DFT results

At the r2SCAN+D3(BJ) level, a sheet of Ga₃SeS₂ in #8 (1L) shows a mean nearest-neighbour distance of 2.362 angstrom, a thickness d from the bottommost to the topmost atom of 4.705 angstrom, a cell parameter a of 3.652 angstrom and a b of 18.93 angstrom.

At the PBEsol+D3(BJ) level, the (110) surface of CsKSiH6 in F-43m (8.6 Å film) (remark: doubtful: it includes the strain energy of another functional's geometry) shows a γ_surf of 0.35 J m⁻².

According to MS0, Al₂InAs₃(100) surface in #31 (4.1 Å thick film) has a calculated bandgap of 2.13 eV.

At the r²SCAN level, substitutional Se on the P site in Fe₄MnB₂P in #69 (site fraction 1/4) (remark: doubtful) shows a substitution energy E_sub of 2.10 eV.

According to LDA, Al₂Zn₂Mg(100) surface in #139 (11.6 Å thick film) (remark: doubtful) has an average DOS within approximately ±0.2 eV of the Fermi level of 0.411 states/eV per atom.

At the HSE06 level, Cd substituting for In in Hf2Pd3In in P-3m1 (1 in 6) shows a substitution energy E_sub of 0.45 eV.

At the vdW-DF-C09 level, SnLaZn in #139 shows a cell volume per atom of 25.5 Å^3/atom.

At the r2SCAN+rVV10 level, Si substituting for C in HgZnC4N4Se4 in I-4 (1 in 8) shows a calculated maximum gap around the Fermi energy of 2.098 eV and a calculated E_LUMO − E_HOMO of 2.098 eV.

At the r²SCAN level, a neutral Fe monovacancy (11-fold site) in ordered Fe₅Ga₀.₅Al₂.₅ in #5 (32-atom simulation cell) (remark: doubtful: the cells may differ in a second way, such as a distortion that only some of them made, so their differences needn't come from the stated change) shows an average outward breathing displacement of the defect's nearest neighbours of -0.066 angstrom and a largest host-atom relaxation distance of 0.634 angstrom.

According to HSE06, Zn₂CuAu(100) surface in #59 (4.4 Å thick film) has a calculated bandgap of 0.00 eV.

At the GGA-PBEsol level, the (010) surface of CoNi5Zn6 in Cmmm (17.4 Å film) shows a γ_surf of 1.92 J m⁻².

At the r²SCAN level, GaCo₃Y₄ in #25 (remark: doubtful) shows a cell volume per atom of 21.6 Å^3/atom.

At the rev-vdW-DF2 level, Lu substituting for Zr in rock-salt ZrN in Fm-3m (1 in 27) shows an average DOS within approximately ±0.4 eV of the Fermi level of 0.309 states/eV per atom.

At the PBEsol+D3(BJ) level, Al₂TeSe₄ in #87 shows a bulk modulus B of 37 GPa.

At the MVS level, InAu₄Pd(100) surface in #12 (8.7 Å thick film) shows a WF of 4.70 eV.

According to r²SCAN, Ge substituting for Sb in ScHfSb in P4/nmm (1 in 8) has a cell parameter a of 4.187 angstrom, a length of lattice vector c of 7.725 angstrom, an average of the 9 shortest interatomic distances from the doping site of 2.903 angstrom and a change in average atomic volume of -1.188 %.